Simulation summary

According to transition-state theory on ωB97M-V//r2SCAN+rVV10, (cyclopentadienyl)tris(dimethylamido)hafnium adsorbed on bare amorphous HfO2 substrate (supercell area of 1.19 nm²) (remark: not checked against measurements; crowded by its periodic images; one patch of a glass that a learned potential made) has an Arrhenius activation energy Ea,des for desorption of the intact molecule, T = 250 °C of 3.27 eV, a log10 of the rate constant for non-dissociative desorption in s⁻¹ at 150 °C of -15.2, a log10 of the rate constant for non-dissociative desorption in s⁻¹ at 250 °C of -7.7, a log10 of the rate constant for non-dissociative desorption in s⁻¹ at 350 °C of -2.7 and a log10 of the rate constant for non-dissociative desorption in s⁻¹ at 450 °C of 0.9.